{"formula": "Si₂CN₄", "sg": "Aea2, #41", "case": "Mg_Si defect", "xc": "DD-RSH-CAM", "(+4/+1) thermodynamic transition level above the valence band edge [eV]": 1.25, "(+4/+1) thermodynamic transition level below the conduction band edge [eV]": 6.21, "(+1/0) thermodynamic transition level above the valence band edge [eV]": 1.32, "(+1/0) thermodynamic transition level below the conduction band edge [eV]": 6.14, "(0/−1) thermodynamic transition level above the valence band edge [eV]": 1.84, "(0/−1) thermodynamic transition level below the conduction band edge [eV]": 5.61}
{"formula": "monoclinic ZrO2", "sg": "P21/c", "case": "Ca on Zr's site next to Nb on Zr's site, in its lowest form at each charge", "xc": "DD-r2SCAN", "remark": "its two charges lie on unlike sites or axes; not checked against measurements", "(−1/−2) thermodynamic transition level above the valence band edge [eV]": 4.60, "dε(-1/-2)/dP, referenced to the VBM [meV/GPa]": 18, "d(EC − ET)/dp, -1/-2 level [meV/GPa]": -16}
{"formula": "rutile SnO2", "sg": "P42/mnm", "case": "vanadium (V, which isn't a vacancy) on Sn's site, net spin 0 μB at charge +1 and 1 μB at charge 0", "xc": "DD-r2SCAN", "(+1/0) thermodynamic transition level above the valence band edge [eV]": 1.39, "(+1/0) thermodynamic transition level below the conduction band edge [eV]": 2.60}
{"formula": "complex of two neighboring N_S defects, one in each S plane, in free-standing single-layer 2H-MoS₂", "xc": "dielectric-dependent range-separated hybrid r2SCAN", "remark": "a charge is only barely stable; such values missed their lab check", "(+1/0) thermodynamic transition level above the valence band edge [eV]": 0.07, "(+1/0) thermodynamic transition level below the conduction band edge [eV]": 2.68, "ε(+1/0) vs. vacuum [eV]": -6.59}
{"formula": "Zn2SnO4", "sg": "P4122", "case": "Re on Sn's site", "xc": "DD-RSH-CAM", "remark": "spin-orbit coupling matters here, and is left out; less sure for a partly filled d or f shell; the host's gap may be too wide", "(+3/+2) thermodynamic transition level above the valence band edge [eV]": 1.76, "(+3/+2) thermodynamic transition level below the conduction band edge [eV]": 3.02, "(+2/+1) thermodynamic transition level above the valence band edge [eV]": 2.47, "(+2/+1) thermodynamic transition level below the conduction band edge [eV]": 2.31, "(+1/0) thermodynamic transition level above the valence band edge [eV]": 3.19, "(+1/0) thermodynamic transition level below the conduction band edge [eV]": 1.59}
{"formula": "HfSiO4", "sg": "I41/amd", "case": "La on Hf's site, net spin 2 μB at charge +1 and 1 μB at charge 0", "xc": "DD-r2SCAN", "(+1/0) thermodynamic transition level above the valence band edge [eV]": 1.02, "(+1/0) thermodynamic transition level below the conduction band edge [eV]": 7.57}
{"formula": "zinc-blende SiGe", "sg": "F-43m", "case": "P on Si's site next to a vacancy of Si, an ordered alloy, net spin 1 μB at charge -2 and 0 μB at charge -3", "xc": "r2SCAN", "remark": "the same atoms are lower as another defect; one charge would lose its carrier to a band; this method missed its lab check", "(−2/−3) thermodynamic transition level above the valence band edge [eV]": 0.87, "(−2/−3) thermodynamic transition level below the conduction band edge [eV]": -0.10}
{"formula": "W-site Ni paired with a neighbouring Se vacancy in free-standing ML 2H-WSe₂", "xc": "HSE06", "remark": "such values missed their lab check", "(−1/−2) thermodynamic transition level above the valence band edge [eV]": 2.24, "(−1/−2) thermodynamic transition level below the conduction band edge [eV]": -0.17, "ε(-1/-2) vs. vacuum [eV]": -3.23}
{"formula": "diamond cubic Si", "sg": "Fd3̄m, #227", "case": "Sn_Si–S_Si pair, in its lowest form at each charge", "xc": "HSE06", "(+1/0) thermodynamic transition level above the valence band edge [eV]": 0.94, "dε(+1/0)/dP, referenced to the VBM [meV/GPa]": -8, "d(EC − ET)/dp, +1/0 level [meV/GPa]": -10}
{"formula": "HfZrO₄", "sg": "Pc, #7", "case": "Ge_Hf defect, net spin 0 μB at charge 0 and 1 μB at charge -1", "xc": "HISS", "remark": "one charge is never the lowest (negative U); this method missed its lab check", "(0/−1) thermodynamic transition level above the valence band edge [eV]": 4.85, "(0/−1) thermodynamic transition level below the conduction band edge [eV]": 1.65}
{"formula": "rhombohedral BaTiO₃", "case": "Si_O defect", "xc": "HSE06", "remark": "an unsure finite-size correction; the host's gap is unsure", "(+6/+4) thermodynamic transition level above the valence band edge [eV]": 2.66, "(+6/+4) thermodynamic transition level below the conduction band edge [eV]": 1.50}
{"formula": "H interstitial inside the layer of free-standing monolayer 1T-PtS₂", "xc": "HSE06", "remark": "the same atoms are lower as another defect; such values missed their lab check", "(+1/0) thermodynamic transition level above the valence band edge [eV]": 0.53, "(+1/0) thermodynamic transition level below the conduction band edge [eV]": 2.16, "ε(+1/0) vs. vacuum [eV]": -6.49, "(0/−1) thermodynamic transition level above the valence band edge [eV]": 1.61, "(0/−1) thermodynamic transition level below the conduction band edge [eV]": 1.07, "ε(0/-1) vs. vacuum [eV]": -5.40}